Calculated properties

An O atom (bonded to 3 Ga; 2.94 Å from the defect) at an O vacancy holding one H (charge +1; as H on metal; the missing O was bonded to 1 Ga and 2 Zn; nearest metals Ga at 1.8 Å, Zn at 2.1 Å, Zn at 2.8 Å, In at 3.1 Å and Ga at 3.7 Å) in low-density amorphous InGaZnO4 (4.75 g/cm³) was studied in LAK on r2SCAN geometries (remark: such values missed their lab check; a learned potential made the glass), where its ¹⁷O NMR quadrupolar coupling parameter C_Q equals 5.07 MHz.
Within rev-vdW-DF2, the reaction Ru(Me-amd)2(CO)2* → Ru(CH3NC(CH3)NCH2)(Me-amd)(CO)2* + H* on Ru(10-15) (Me-amd: N,N'-dimethylacetamidinate) (remark: this method puts whole depositions too far uphill) is found to have a reaction energy with each species adsorbed separately of -0.29 eV.
Within r2SCAN+rVV10, the reaction O-Hf(C5H5)(NMe2)2* + H2O → O-Hf(C5H5)(NMe2)(OH)* + HNMe2 (co-reactant's ligand exchange; following O-H* + HfCp(NMe2)3 → O-Hf(C5H5)(NMe2)2* + HNMe2; the grafted Hf is bonded to two O of the surface) on hydroxylated m-ZrO2(-111) (4.5 bridging OH nm⁻²) (1.33 nm² surface cell) is found to have a Hf-O internuclear distance across the new bond in the optimized product structure of 2.11 angstrom.
Within HSE06 (relaxed in HSE06), a single Cl-for-O substitution in an amorphous oxide with cation composition In:Ga:Zn = 1:1:2 (site: O, original bond lengths: O–Zn 1.97 and 2.07 Å, O–In 2.13 and 2.29 Å) (remark: a learned potential made the glass; not checked against measurements; one site in one model; includes a lasting rearrangement of the glass) is found to have a transition level ε(+/−) measured down from the CBM of -1.23 eV.